DFT results

gaseous BiH2(NMe2) | PBE0-D3(BJ) | shortest Bi-H distance (centre to ligand) 1.789 Å | longest Bi-H distance (centre to ligand) 1.809 Å | Bi-N distance (centre to ligand) 2.143 Å | intrinsic atomic orbital charge on the central Bi 0.58 e | Bader charge on the central Bi 1.06 e
gaseous BiH3⁻, doublet, anion of: bismuth trihydride | ωB97X-D3(BJ) (remark: the ion is at best metastable) | shortest Bi-H distance (center to ligand) 1.786 Å | longest Bi-H distance (center to ligand) 1.989 Å | smallest H-Bi-H angle 86 degrees | largest H-Bi-H angle 132 degrees